Crystal, Space group, Method, Remark, Highest-frequency Γ mode without LO–TO splitting [cm⁻¹]
CaAg3In, I4mm, PET-OMAD-S (machine-learned potential), without LO-TO splitting, 178